Within LDA, A15 SnTa$_3$ is found to have a density of states within about 0.2 eV of the Fermi energy of 1.192 states/eV per atom.
Within PBE, NiCo$_7$Fe$_2$ in P3m1 (+4.5% (0001) biaxial strain, out-of-plane dimension fixed) is found to have a density of states within about 0.2 eV of the Fermi energy of 1.158 states/eV per atom, a spin polarization around the Fermi energy of -72.02 %, a largest local magnetic moment (spin contribution) of 2.654 Bohr magnetons, an elastic strain energy of 56.52 meV/atom and an average in-plane normal stress (+ tensile, − compressive) of 16.04 GPa.